Simulation summary

compound & space group & method & result \\
\hline
Pd2Sr3P3 & Cmcm, orthorhombic & r²SCAN & average Bader volume of Sr 18.8 Å^3; average Bader volume of Pd 23.3 Å^3; average Bader volume of P 26.3 Å^3 \\
Fe3Sr5F19 & Cc, monoclinic & r2SCAN+U & V/N 14 Å3/atom \\
Sc3PS2 & P-3m1 & r²SCAN & real part of the dielectric function at 633 nm 0.99; optical dielectric constant (imaginary part, 633 nm) 2.3 \\
Zn2Sc2O5 & R3m & GW (G0W0@r2SCAN) & calculated bandgap 4.7 eV \\